Calculated properties

A neutral La-on-Ca antisite in tetragonal ZnLa2Ca (space group #99) (32-atom cell, from the pure elements) was studied in r2SCAN+D3(BJ)-ATM+SOC (remark: doubtful: it includes the strain energy of another functional's geometry), where its formation energy E_f equals -0.22 eV.
Within PBEsol+D3(BJ), a neutral Se vacancy (next to 3 Ga) in a sheet of InGa3Se3S (48-atom cell, from the pure elements) (remark: doubtful: it includes the strain energy of another functional's geometry) is found to have a formation energy E_f of 2.92 eV.
Within r2SCAN+D3(BJ), a neutral N vacancy defect in monoclinic CaAsN (space group #11) (48-atom cell, from the pure elements) is found to have a formation energy E_f of 0.84 eV.
A neutral Zn vacancy defect in tetragonal RhZnYGe2 (space group #119) (25-atom cell, from the pure elements) was studied in DFT-HSE06 (remark: doubtful: it includes the strain energy of another functional's geometry), where its formation energy E_f equals 0.63 eV.
A neutral Sc-on-Hf antisite (site 2 of 3) in rhombohedral Hf5Sc3N8 (space group #166) (32-atom cell, from the pure elements) was studied in DFT-HSE06 (remark: doubtful: it includes the strain energy of another functional's geometry), where its formation energy E_f equals -0.84 eV.
Within DFT-HSE06, a neutral Si-on-Mg antisite in tetragonal AgMg2BaSi (space group #107) (25-atom cell, from the pure elements) (remark: doubtful: it includes the strain energy of another functional's geometry) is found to have a formation energy E_f of 0.42 eV.
Within PBEsol+D3(BJ), a neutral In-on-As antisite (site 3 of 5) in In4GaAs5 (space group Cm) (30-atom cell, from the pure elements) (remark: doubtful: it includes the strain energy of another functional's geometry) is found to have a formation energy E_f of 2.10 eV.
A neutral Ta-on-vanadium antisite in trigonal TaHfVC3 (space group #156) (24-atom cell, from the pure elements) was studied in DFT-PBEsol, where its formation energy E_f equals -0.39 eV.
A neutral Cd vacancy in Cd2HgS2Te (space group Imm2) (30-atom cell, from the pure elements) was studied in MS2 (remark: doubtful: it includes the strain energy of another functional's geometry), where its formation energy E_f equals 2.92 eV.
A neutral Gd self-interstitial in orthorhombic InGd3O6 (space group #36) (40-atom cell, from the pure elements) was studied in PET-OMat-S (machine-learned potential), where its formation energy E_f equals 1.40 eV.
A neutral S vacancy defect (site 2 of 2) in monoclinic Pb7S4Se3 (space group #12) (42-atom cell, from the pure elements) was studied in PET-OMAD-S (machine-learned potential), where its formation energy E_f equals 2.08 eV.
Within DFT-r2SCAN, a neutral Nb-on-Rh antisite in orthorhombic RhNbSi (space group #62) (24-atom cell, from the pure elements) is found to have a formation energy E_f of 2.18 eV.
Within r2SCAN+SOC, a neutral Ti vacancy defect in tetragonal Al5Rh4Ti (space group #123) (40-atom cell, from the pure elements) (remark: doubtful: it includes the strain energy of another functional's geometry) is found to have a formation energy E_f of 2.21 eV.
Within DFT-HSE06, a neutral Ca vacancy in CaAlB3O7 (space group Cmme) (48-atom cell, from the pure elements) (remark: doubtful: it includes the strain energy of another functional's geometry) is found to have a formation energy E_f of 11.98 eV.
A neutral Pd-on-Sn antisite in Pd8AuSn2 (space group Immm) (33-atom cell, from the pure elements) was studied in PET-MAD-S 1.6 (machine-learned potential), where its formation energy E_f equals 2.49 eV.
A neutral O vacancy (5-fold site) in Ba2LuBiO6 (space group C2/m) (30-atom cell, from the pure elements) was studied in DFT-r2SCAN, where its formation energy E_f equals 3.00 eV.
A neutral Cr vacancy in ScWCr4 (space group F-43m) (24-atom cell, from the pure elements) was studied in DFT-r2SCAN, where its formation energy E_f equals 3.05 eV.
A neutral Pd-on-Ga antisite in Pd6CuGa (space group P4/mmm) (32-atom cell, from the pure elements) was studied in DFT-PBEsol, where its formation energy E_f equals 1.49 eV.
A neutral Sn vacancy defect (next to 4 Au and 2 Cu) in monoclinic Sn6InCu3Au2 (space group #8) (36-atom cell, from the pure elements) was studied in DFT-r2SCAN, where its formation energy E_f equals 0.85 eV.
A neutral Zn interstitial in La2PdZn4Ga3 (space group P-4m2) (30-atom cell, from the pure elements) was studied in BEEF-vdW (remark: doubtful: it includes the strain energy of another functional's geometry), where its formation energy E_f equals 1.55 eV.
Within DFT-HSE06, a neutral C interstitial in tetragonal SnTi8 (space group #139) (27-atom cell, Sn-rich) (remark: doubtful: it includes the strain energy of another functional's geometry) is found to have a formation energy E_f of -2.18 eV.
A neutral Cl vacancy defect (next to 2 Cl) in monoclinic AgRb2Cl7 (space group #12) (40-atom cell, from the pure elements) was studied in PET-OMat-S (machine-learned potential), where its formation energy E_f equals 1.44 eV.
A neutral Al vacancy defect in orthorhombic AlCr2VB4 (space group #47) (32-atom cell, from the pure elements) was studied in DFT (LDA) (remark: doubtful: it includes the strain energy of another functional's geometry), where its formation energy E_f equals 3.56 eV.
Within DFT (LDA), a neutral Zr vacancy defect in monoclinic ZrMnLi2Se4 (space group #10) (32-atom cell, from the pure elements) (remark: not the ground state; doubtful: it includes the strain energy of another functional's geometry) is found to have a formation energy E_f of 4.57 eV.
A neutral Sn vacancy (site 1 of 3) in PbSnS2 (space group C2/m) (48-atom cell, from the pure elements) was studied in DFT-r2SCAN, where its formation energy E_f equals 0.62 eV.
A neutral Cd-on-Zn antisite in tetragonal Zn2CdSTe2 (space group #119) (30-atom cell, from the pure elements) was studied in DFT-PBEsol, where its formation energy E_f equals 0.10 eV.
A neutral O vacancy defect in cubic Mn2O3 (space group #206) (40-atom cell, O-rich) was studied in DFT-PBEsol, where its formation energy E_f equals 3.62 eV.
Within N12, a neutral I vacancy in K2LaO6I (space group Fm-3m) (40-atom cell, from the pure elements) is found to have a formation energy E_f of 12.25 eV.
Within DFT-HSE06, a neutral Ti vacancy defect (site 3 of 3) in orthorhombic Ti3NbO8 (space group #25) (24-atom cell, from the pure elements) (remark: doubtful: it includes the strain energy of another functional's geometry) is found to have a formation energy E_f of 10.91 eV.
Within DFT (LDA), a neutral C-on-Si antisite (site 2 of 2) in tetragonal MoSi7C8 (space group #119) (32-atom cell, from the pure elements) (remark: doubtful: it includes the strain energy of another functional's geometry) is found to have a formation energy E_f of 4.50 eV.
Within rVV10, a neutral Br vacancy in Ga2Te2BrI (space group Cm) (36-atom cell, from the pure elements) is found to have a formation energy E_f of 2.47 eV.
Within MACE-MPA-0 (machine-learned potential), a neutral Au-on-Ag antisite in tetragonal Ag2Au9Mn (space group #123) (24-atom cell, from the pure elements) (remark: not the ground state) is found to have a formation energy E_f of 0.15 eV.